Task: estimate the r2SCAN+rVV10 result for monoclinic B2SO6 (C2/m).
Answer: total magnetic moment per atom 0.00 μ_B/atom

Q: What does r2SCAN+rVV10 give for MgHf2N3F (R-3m)?
A: The total magnetic moment per atom is 0.00 μ_B/atom.

Task: estimate the the study of adsorption in HSE06+D4 (starting from r2SCAN+rVV10's structures) result for the (100) surface plane of orthorhombic Sr3Pu2O7 (Cmc21) (slab: large).
Answer: ΔE_ads(CO) at the HSE06-D4 level -1.17 eV

Task: estimate the DFT (r2SCAN) result for monoclinic Rb3La2AuS4 (P21/m).
Answer: total magnetic moment per atom 0.00 μ_B/atom

Task: estimate the r2SCAN, against HSE06's band edges result for manganese incorporated on the germanium sublattice (Mn_Ge) in monoclinic Ca2HfGeO6 (P21/c).
Answer: defect donor level below the conduction band edge 5.52 eV and energy of the defect's acceptor level (E_VBM = 0) 3.75 eV

Task: estimate the the study of adsorption in HSE06 (starting from r2SCAN's structures) result for the (001) surface plane of orthorhombic YAu3 (Pmmn).
Answer: E_ads(O) from HSE06 0.87 eV

Task: estimate the optB86b-vdW result for orthorhombic BiGa3O6F2 (Cmmm).
Answer: volume 11.3 A^3/atom

Task: estimate the G0W0 with spin-orbit coupling result for NiAs-type magnesium selenide (P63/mmc).
Answer: calculated E_gap 4.00 eV
In the lab, MgSe (zinc blende, F-43m) shows a band gap of 4.05 eV (300 K).

Task: estimate the DFT (r2SCAN) result for the (331) surface plane of cubic V3WNi2N (Fd-3m) (ISPIN = 1).
Answer: E_surf 3.00 J m-2

Q: What does DFT (r2SCAN) give for monoclinic MgScGaO4 (P2/m)?
A: The enthalpy of formation is -2.97 eV per atom.

Q: What does DFT (r2SCAN) give for cation-ordered rock-salt trilithium niobate?
A: The total magnetic moment per atom is 0.00 μ_B/atom.

Q: What does DFT (r2SCAN) give for the (110) surface plane of triclinic Al23VTe12S24 (P1) (remark: perhaps lowered by a distortion)?
A: The E_surf is 0.63 J m-2.